Computed values

SeSr3Te2 (space group P-6m2), neutral Se vacancy, 24 atoms per supercell, pure elements as reference by LDA (remark: doubtful: it includes the strain energy of another functional's geometry) -> ΔE_f 4.62 eV
Bi2SSe2 (space group Pnma) by GGA-PBEsol -> average distance from S to its 3 nearest neighbors 2.735 Å
NiPtSi2 (space group Pmn21), Fe-for-Pt substitution, x_Fe = 12.5% by GGA-PBE -> lattice parameter a 3.471 Å, lattice parameter b 5.370 Å, c-axis lattice parameter 5.854 Å, mean dopant–neighbour distance over the 10 closest atoms 2.510 Å, volume change per atom -1.771 %
(001) BaGe2Sn surface (space group Cmcm), thickness t = 10.4 Å by r²SCAN -> surface energy σ 0.34 J/m^2
AsB2Sb (space group R3m), neutral Sb vacancy, 28 atoms per supercell, pure elements as reference by PET-OMat-S (machine-learned potential) -> ΔE_f 4.73 eV
(110) beta-elemental tin surface (space group I41/amd), thickness t = 10.5 Å by PET-MAD-S 1.6 (machine-learned potential) -> surface energy σ 0.54 J/m^2 [measured: Sn (I41/amd): mean surface energy 0.685 J/m² (solid-vapour, at the melting point)]
Al2AsSb (space group R3m), neutral As-on-Sb antisite, 28-atom cell, from the pure elements by MACE-MPA-0 (machine-learned potential) -> ΔE_f -0.68 eV
V (space group Im-3m), Hf substituting for V, 1 in 32 by LDA (VWN) -> density of states within about 0.4 eV of the Fermi energy 1.626 states/eV per atom
MoS3Se3W2 (space group Cm), atomically thin sheet, 1-layer-thick film by HSE06 (remark: doubtful) -> electron affinity (EA) 3.40 eV
orthorhombic iron ditelluride by r²SCAN -> density of states within about 0.4 eV of the Fermi energy 0.115 states/eV per atom
(101) AlNi3Zn2 surface (space group P4/mmm), thickness t = 8.0 Å by GGA-PBE -> ⟨d_NN⟩ 2.447 Å, slab thickness d between the centres of the outermost atoms 6.914 Å, shortest interatomic distance d_min 2.392 Å
Cu2SeTe (space group Pmm2) by PBE+D3(BJ) -> volume per atom 19.4 Å^3/atom